DFT results

monoclinic P4 W1 (No. 15) by SevenNet-0 (machine-learned potential) → enthalpy of formation -0.29 eV/atom
rhombohedral Ba1 Ni1 O8 Te2 (No. 148) by LAK → enthalpy of formation -1.53 eV/atom